SnGe2O3 in P4/mmm; r2SCAN; volume 14 Å³/atom
NiAl2 in P-3m1, under biaxial strain of +1.5% in the (0001) plane, other dimensions fixed; r2SCAN; mean distance to the nearest neighbour 2.467 Å; shortest distance from Al to its first shell of neighbours 2.467 Å; longest distance from Al to its first shell of neighbours 2.467 Å
PtNiAl4 in I422; PBE; volume 15 Å³/atom
Mg2SnSiN4 in I-4; PBE+D3(BJ) (remark: doubtful: it includes the strain energy of another functional's geometry); formation energy -0.9 eV/atom
Al8PAs7 in Pm, same cell size and shape as Ga8PAs7; PBE; mean distance to the nearest neighbour 2.462 Å; mean distance from the Al site to its 4 nearest neighbours 2.475 Å
Rb2GeSe3 in C2/m, -1.5% (001) biaxial strain; PBEsol; hole mass (harmonic mean over directions) 1.494 m_e; energy relative to the unstrained cell 1.447 meV/atom; mean in-plane stress, positive in tension -0.442 GPa
cubic TiS2 in Fd-3m, at 4 GPa; PBE; lattice constant a 9.586 Å; density 3.377 g/cm³; mean distance to the nearest neighbour 2.410 Å; shortest distance from S to its first shell of neighbours 2.410 Å; longest distance from S to its first shell of neighbours 2.410 Å; change in volume -6.952 %; vs observed: TiS2 (C6, P-3m1) at ambient pressure: density 3.27 g/cm³
Hg2STe in R3m, uniaxially strained by -0.75% along [11-20]; TPSS; density of states within about 0.2 eV of the Fermi level 0.058 states/eV per atom